First-principles data

A Ga atom (bonded to 5 O; 3.80 Å from the defect) at an O vacancy holding two H (charge 0; as two H on metals; the missing O was bonded to 1 In, 1 Ga and 2 Zn; nearest metals Ga at 1.9 Å, Zn at 2.2 Å, In at 2.4 Å, Zn at 2.5 Å and Ga at 3.5 Å) in a-InGaZnO4 (cooling rate 3 K/ps) was studied in HSE06 on r2SCAN geometries (remark: such values missed their lab check; a learned potential made the glass), where its NQCC C_Q for Ga-71 equals -18.1 MHz. (ethylcyclopentadienyl)(pyrrolyl)ruthenium adsorbed on a full inhibitor layer of bis(dimethylamino)dimethylsilane (bound by SiMe2(NMe2)2 + H* → SiC4H12N* + C2H7N; 2.1 per nm²) on amorphous SiO2 with 4.1 OH/nm² (cell footprint 1.45 nm², gas pressure set to 10 Pa) was studied in transition-state theory on optB88-vdW//r2SCAN+rVV10 (remark: not checked against measurements; one patch of a glass that a learned potential made; the slab has a lower form; with estimated vibrations), where its log₁₀ of the equilibrium fractional surface coverage of the undissociated molecule at 250 °C, reactions excluded equals -5.6. Within r2SCAN+rVV10//rev-vdW-DF2, CH3NC(CH3)NCH2* → CH3NC(CH3)NCH* + H* on Ru(10-11) (remark: the same calculation in rev-vdW-DF2 missed its lab check) is found to have an Ea from the adsorbed reactant of 0.26 eV and an ETS − E(gas-phase reactant) of -3.91 eV.